Computed values

PET-MAD (a learned potential) gives the Ge diffusion step along O-Si⁴⁺-O (site 138, θ(Si-O-Si) = 167°, 132°) in a strained amorphous SiO2 network (ε = +4.0%) with a VO defect a formation energy relative to the atom in crystalline Si of 2.49 eV and an energy change in the hop of 0.243 eV.